Computed values

crystal, symmetry, method, net magnetization [μB per atom]
GaSe4Cl3, "P1, No. 1", r²SCAN+D4, 0.0
Mg3V2O5, C2/m, r2SCAN meta-GGA, 0.0
GdHSe, P-6m2, GGA-PBE, 0.0
CuFe2CrS5, "P2_1/c, No. 14", r2SCAN meta-GGA, 0.0
S2O3Cl3, "P1, No. 1", r²SCAN+D4, 0.0
LiTi2B5C, "Amm2, No. 38", r2SCAN meta-GGA, 0.0
Cs3SrTlSn3, Cc, r2SCAN meta-GGA, 0.0
MnCo2B, "Pnma, No. 62", GGA-PBE, 1.3
PdF2-type CoF2, -, r²SCAN+U, 0.0
Li4CuCl5, "P2_1/m, No. 11", r2SCAN meta-GGA, 0.0
Cs5TlTe2S, "Amm2, No. 38", optB86b-vdW, 0.0
Hf2V3Zn, "P6_3/mmc, No. 194", r2SCAN meta-GGA, 0.1
Rb3MoOCl4, "P4/mmm, No. 123", r²SCAN+rVV10, 0.1
VMnAs, "Amm2, No. 38", r2SCAN meta-GGA, 0.1
RuTa2S2, I4/mmm, GGA-PBE, 0.0
ZnSb2O6, P42/mnm, r2SCAN meta-GGA, 0.0
FePt2Cu, "P4/mmm, No. 123", r²SCAN+rVV10, 0.0
Ba2Hf2Se5S, P21/m, r²SCAN+rVV10, 0.0
YScH3, "Fd-3m, No. 227", r2SCAN meta-GGA, 0.0
Be12C3N4, R3, GGA-PBE, 0.0
IrAs3, "Im-3, No. 204", r2SCAN meta-GGA, 0.0
TaBe2, "P6_3/mmc, No. 194", r2SCAN meta-GGA, 0.0
Zr2Al, "P6/mmm, No. 191", GGA-PBE, 0.0
Rh2Te, "Cmcm, No. 63", GGA-PBE, 0.0